First-principles data

## La3MnRu5Sb6 in P2, far pair
r2SCAN results
minimum Mn–Mn separation: 6.435 angstrom

## trigonal titanium manganese germanide (Ti9MnGe7) in P3, dopants close together
r2SCAN results
minimum Mn–Mn separation: 2.659 angstrom